| Formula | Symmetry | System | Functional | Result |
|---|---|---|---|---|
| orthorhombic InGaAlAs3 | #44 | - | LMBJ | harmonic mean of the directional hole effective masses 0.209 m_0 |
| vulcanite CuTe | Pmmn | +4.5% biaxial strain in the (001) plane | r2SCAN+rVV10 | density of states within about 0.2 eV of the Fermi energy 0.446 states/eV per atom; ⟨vF⟩ 5.922 10⁵ m/s; average in-plane stress (tensile positive) 2.797 GPa |
| cubic K2LiSb | #216 | - | HSE06 | ΔHf -0.45 eV atom⁻¹ |
| cubic CoMn | #221 | - | r2SCAN | theoretical density 8.245 g/cc; mean distance to the closest neighbouring atom 2.460 angstrom; a 2.841 angstrom; mean Mn-site bond distance (CN = 8) 2.460 angstrom |
| trigonal CaInSnH | #156 | - | PBEsol | elastic stiffness c44 23.70 GPa; ν (Hill average) 0.257; longitudinal wave velocity of the polycrystalline aggregate 3.776 km s⁻¹; aggregate shear-wave velocity VS 2.159 km s⁻¹; ΘD (elastic) 254.5 K |
| tetragonal Ca3CuSn2 | #123 | - | PBEsol | ΔHf -0.46 eV atom⁻¹ |
| CrCuTe4 | P2/m | +1.5% biaxial strain in the (100) plane | r2SCAN | cell volume per atom 27.6 Å³ per atom |
| monoclinic HfTe2S | #11 | - | LDA | calculated E_gap 0.00 eV |
| cubic La6LuScO2 | #225 | +1% biaxial strain parallel to (001), zero out-of-plane strain | PBEsol | calculated E_gap 0.00 eV |
| trigonal Sc3Al2GaN6 | #156 | - | PBEsol | ΘD (elastic) 574.8 K |
| Co4CuAgAl2 | Cmmm | +4.5% biaxial strain in the (001) plane | PBEsol | lowest optical-branch frequency at the BZ center (negative for an imaginary mode) -43.88 cm^-1 |
| rhombohedral AuAgCl6 | #148 | - | LDA | cell volume per atom 21.2 Å³ per atom |